Task: estimate the r2SCAN, with a core hole result for TaZrN2 (P6_3/mmc) (element: Zr).
Answer: mean Zr 3d5/2 binding energy with a core hole 179.53 eV and range of the Zr 3d5/2 binding energies over the sites 0.00 eV